| compound | symmetry | theory | result |
|---|---|---|---|
| NiIn₂SnO₆ | R3 | r2SCAN+U | magnitude of the spin contribution to the nickel magnetic moment in the presence of SOC 1.71 Bohr magnetons |
| CoIr₂ | Pnma | r²SCAN | magnitude of the spin contribution to the cobalt magnetic moment in the presence of SOC 1.87 Bohr magnetons |
| double perovskite Sr2NiTeO6 | C2/m | r2SCAN+U | magnitude of the spin contribution to the nickel magnetic moment in the presence of SOC 1.71 Bohr magnetons |
| CoTeSe | P213 | r²SCAN | magnitude of the spin contribution to the cobalt magnetic moment in the presence of SOC 1.14 Bohr magnetons; total spin moment M_spin with spin–orbit coupling (SOC) 1.00 μB per formula unit |
| Ra₂EuMoO₆ | Fm-3m | r²SCAN | magnitude of the spin contribution to the europium magnetic moment in the presence of SOC 6.29 Bohr magnetons; magnitude of the spin contribution to the molybdenum magnetic moment in the presence of SOC 0.27 Bohr magnetons; total spin moment M_spin with spin–orbit coupling (SOC) 6.97 μB per formula unit |
| TlMgPuBr6 | P-31c | r2SCAN+U | magnitude of the spin contribution to the plutonium magnetic moment in the presence of SOC 4.65 Bohr magnetons; total spin moment M_spin with spin–orbit coupling (SOC) 4.86 μB per formula unit |
| SrPtRuO6 | P312 | r²SCAN | magnitude of the spin contribution to the ruthenium magnetic moment in the presence of SOC 1.20 Bohr magnetons; total spin moment M_spin with spin–orbit coupling (SOC) 2.04 μB per formula unit |
| Mn₆FeIr | P4/mmm | r²SCAN | magnitude of the spin contribution to the iron magnetic moment in the presence of SOC 2.60 Bohr magnetons; magnitude of the spin contribution to the iridium magnetic moment in the presence of SOC 0.19 Bohr magnetons; total spin moment M_spin with spin–orbit coupling (SOC) 8.92 μB per formula unit |